Computed values

Calculations on RhCl(PF3)2* dissociation to Rh(PF3)2* + Cl* on O/Rh(111) with 10.2 O atoms/nm² (supercell area of 1.57 nm²) with RPBE//rev-vdW-DF2 (remark: the barrier may be too high, as the path starts above the reactants' lowest state) yield an activation barrier from the adsorbed reactant of 0.70 eV, an energy of the transition state relative to the gas-phase reactant of 0.58 eV and an energy of the transition state less that on the clean surface, both relative to the gas of 2.19 eV.